Computed values

GaSbO$_{4}$ in C2/m / HSE12 / theoretical band gap 3.75 eV
TiW2Mo3Co7 in R3m / PET-OMat-S (machine-learned potential) / volume 12.7 Å³ per atom
SrRuFeO$_{6}$ (strontium ruthenium iron oxide) in P-31c / PBEsol+SOC (remark: doubtful: the cells may be in different spin or electronic states, so their differences needn't come from the stated change) / magnetic moment 0.00 μB per atom
MnCu4Al5 in P4/mmm, on the lattice of MnCu4Zn5 / PBEsol (remark: doubtful) / spin polarisation near the Fermi level -21.53 % / magnetocrystalline anisotropy (positive for an easy axis) 0.031 meV/atom / magnetocrystalline anisotropy per volume (positive for an easy axis) 0.404 MJ/m³